## orthorhombic CaAg(100) surface (space group Cmcm, no. 63), 6.2 Å thick film
PBE+D3(BJ) results
electronic DOS in a window of about ±0.2 eV centered on the Fermi energy: 0.620 states/eV per atom

## hexagonal TiMoN2(11-20) surface (space group P-6m2, no. 187), 8.7 Å thick film
PBEsol results
electronic DOS in a window of about ±0.2 eV centered on the Fermi energy: 0.673 states/eV per atom

## TaV2NbO10 (space group Amm2)
PET-OMat-S (machine-learned potential) results
volume: 16.2 Å3/atom

## trigonal Fe2Mn(0001) surface (space group P-3m1, no. 164), 6.0 Å thick film
PBEsol results
remark: not the ground state; doubtful
electron work function: 5.08 eV

## InAlTe2, sheet
revPBE results
remark: doubtful
E_vac − E_CBM: 3.45 eV

## Mg3AsP (space group Cmme)
SevenNet-0 (machine-learned potential) results
elastic Debye temperature θD: 400.5 K

## orthorhombic Pt10Tl2AsP (space group Pmmm, no. 47)
LDA results
electronic DOS in a window of about ±0.4 eV centered on the Fermi energy: 0.249 states/eV per atom

## monoclinic CoPdSi2(010) surface (space group P2_1/m, no. 11), 8.2 Å thick film
PET-OMat-S (machine-learned potential) results
surface energy: 1.70 J m-2

## trigonal Ti2SeS2Te (space group P3m1, no. 156)
LDA results
heat of formation: -1.13 eV per atom

## rhombohedral Hf3TiN4 (space group R-3m, no. 166), substitutional carbon impurity at the nitrogen site (next to 6 Hf), dopant: C, 25%
rSCAN results
electronic DOS in a window of about ±0.4 eV centered on the Fermi energy: 0.294 states/eV per atom

## Pb3SeTe2 (space group I4/mmm)
PBEsol results
cell parameter a: 4.476 Å
unit cell dimension c: 18.94 Å
ρ: 8.364 g/cm3
⟨dNN⟩: 3.103 Å
min. internuclear distance: 3.038 Å

## wurtzite ZnO (space group P63mc), (11-20) surface, 6.6 Å film
PBE results
calculated electronic band gap: 1.43 eV
lab value: bulk ZnO (P63mc): band gap 3.2 eV (bulk)

## hexagonal CoCu(11-20) surface (space group P-6m2, no. 187), 5.0 Å thick film
PBE results
surface energy: 1.93 J m-2

## tetragonal Ti3CN2 (space group I4/mmm, no. 139)
PBE results
electronic DOS in a window of about ±0.2 eV centered on the Fermi energy: 0.344 states/eV per atom

## monoclinic AgCu(001) surface (space group C2/m, no. 12), 17.2 Å thick film
PBEsol results
surface energy: 1.29 J m-2

## tetragonal Hf2CN(110) surface (space group P4/mmm, no. 123), 9.1 Å thick film
PBEsol results
⟨dNN⟩: 2.197 Å
geometric slab thickness excluding atomic radii: 6.959 Å
min. internuclear distance: 2.104 Å